DFT results

Q: What does RPBE//r2SCAN+rVV10 give for the reaction O-W(NtBu)2(NMe2)* + H2O + H2O → O-W(NtBu)2(OH)* + HNMe2 + H2O (co-reactant's ligand exchange; following O-H* + W(NtBu)2(NMe2)2 → O-W(NtBu)2(NMe2)* + HNMe2; the grafted W is bonded to one O of the surface) on (101) face of α-cristobalite (SiO<sub>2</sub>) bearing 4.9 single silanols (≡Si–OH) per square nanometre (periodic cell with a 1.63 nm² cross section) (remark: not checked against measurements)?
A: The binding energy of both co-adsorbed molecules before reaction, negative if bound is -0.02 eV, the energy of the separated products relative to the separated reactants is -0.22 eV, the net energy change from isolated reactants to isolated products at the most favorable site examined is -0.35 eV, the energy of the adsorbed products relative to the separated reactants, prior to desorption is -0.22 eV and the desorption energy of both gaseous products is 0.00 eV.